Formula	Space group	Case	Functional	Remark	Result
TiZrPb2N4	P4mm	using the Ba2ZrTiN4 cell parameters	M05-2X	-	computed band gap 3.5 eV
Zn7S3Se4	Imm2	-	MACE-MPA-0+D3(BJ) (machine-learned potential)	-	volume 21 Å³/atom
Ga2In2ScN5	R3m	-	PET-OMat-S (machine-learned potential)	-	energy of formation -0.5 eV/atom
NiGaF6	R-3	spins alternating (10-10) planes	HSE06 hybrid DFT	-	net moment 0.0 μB/atom
PbTi5	Cmmm	-	r2SCAN meta-GGA	-	density of states within about 0.2 eV of the Fermi level 1.125 states/eV per atom; shear modulus (Hill average) 52.58 GPa; Young's modulus (Hill average) 136.4 GPa; Poisson's ratio (Hill average) 0.297; longitudinal speed of sound in a polycrystal 5.184 km/s; transverse speed of sound in a polycrystal 2.784 km/s
ZnHg3Se4	Amm2	under biaxial strain of +1% in the (100) plane	DFT (PBEsol)	-	volume 27 Å³/atom
V2MoSn	Ama2	-	SevenNet-0 (machine-learned potential)	-	energy of formation -0.1 eV/atom
TiSrSb2	R-3m	-	r2SCAN meta-GGA	-	volume 28 Å³/atom
CdSnTe2	R3m	-	DFT-LDA	-	hole mass (harmonic mean over directions) 0.328 m_e
C4H6N2Te3	P21/c	-	rVV10	-	mean electron mass 2.23 m_e
HfInNaF6	P312	-	BLYP	-	volume 20 Å³/atom
AsO2	Pmna	6 GPa	r²SCAN+D3(BJ)	-	longest distance from As to its first shell of neighbours 1.819 Å; change in volume -7.304 %
Bi2Ca2RbCs	P4mm	-	mBEEF	-	mean electron mass 0.20 m_e
Cs2PdMgBr6	I4/mmm	-	r2SCAN meta-GGA	-	median energy of the optical transitions 6.590 eV
TaSi6CGe6	Cm	-	SCAN	doubtful: it includes the strain energy of another functional's geometry	energy of formation 0.4 eV/atom
NbTa2W8	C2/m	-	SOGGA11	doubtful: it includes the strain energy of another functional's geometry	energy of formation -0.1 eV/atom
Mo8Ta	I4/mmm	under biaxial strain of +1.5% in the (100) plane, other dimensions fixed	r2SCAN meta-GGA	-	mean distance to the nearest neighbour 2.747 Å; shortest distance from Ta to its first shell of neighbours 2.799 Å; longest distance from Ta to its first shell of neighbours 2.799 Å
TaSiGe	P3112	-2.4% uniaxial strain along [0001], other dimensions held	HSE03	-	density of states within about 0.2 eV of the Fermi level 0.287 states/eV per atom; energy relative to the unstrained cell 13.85 meV/atom; uniaxial stress, positive in tension -12.67 GPa
Co3Mn5B8	Cm	-	DFT (PBEsol)	-	volume 8 Å³/atom
Cs3H2F	I4/mmm	-	PBEsol+D3	-	computed smallest direct gap 2.397 eV
CrVTi3N5	R3m	under biaxial strain of +2% in the (0001) plane	HSE06 hybrid DFT	doubtful	volume 9 Å³/atom
BiFe5Se4	Immm	-	DFT (PBEsol)	not the ground state; doubtful: it relaxed to a cell whose proportions differ from the given one's by over 8%	energy of formation 0.2 eV/atom
Al6RhIrW4	P-3m1	-	MVS	-	density of states within about 0.4 eV of the Fermi level 0.360 states/eV per atom
Hg2Mg3S5	I-4m2	-	r2SCAN meta-GGA	-	elastic constant C13 53.19 GPa; elastic constant C33 69.44 GPa; elastic constant C44 27.31 GPa; Poisson's ratio (Hill average) 0.362; longitudinal speed of sound in a polycrystal 4.368 km/s; transverse speed of sound in a polycrystal 2.034 km/s
Ta2WFe	P4/mmm	spins alternating (001) planes	HSE06 hybrid DFT	doubtful: it includes the strain energy of another functional's geometry	energy relative to the ferromagnetic start 36.56 meV per Fe atom
InCuGd	P-62m	-	PBEsol+SOC	-	net moment 2.4 μB/atom
A15 Ta	-	-	OFR2	-	density of states within about 0.2 eV of the Fermi level 0.901 states/eV per atom
TiS2	-	sheet	HSE06 hybrid DFT	-	computed smallest direct gap 1.161 eV
Ta4BaO6	P4/mmm	-	SevenNet-0 (machine-learned potential)	-	elastic constant C44 61.37 GPa; Poisson's ratio (Hill average) 0.294; longitudinal speed of sound in a polycrystal 4.701 km/s; transverse speed of sound in a polycrystal 2.540 km/s; elastic Debye temperature 356.5 K
Rh	-	+2.4% strain applied along the [111] axis	TM	-	density of states within about 0.2 eV of the Fermi level 1.362 states/eV per atom; mean Fermi velocity 5.831 10⁵ m/s; energy relative to the unstrained cell 12.25 meV/atom; uniaxial stress, positive in tension 11.61 GPa
CoCa8	Fm-3m	+0.75% strain applied along the [110] axis	GAM	-	volume 38 Å³/atom
Fe2Rh3Pt2Ni	Amm2	-	DFT (PBEsol)	-	computed band gap 0.0 eV